Computed values

Compound  Symmetry  Functional  Refractive index at long wavelengths  Electronic permittivity  Refractive index at 589 nm  Birefringence at long wavelengths  Birefringence at 589 nm  Onset of direct absorption at 1 per μm [eV]
Cs$_{3}$VBr$_{7}$  #127  r2SCAN+U+rVV10 shifted to the HSE06 gap  1.99  3.98  2.24  0.016  0.178  1.81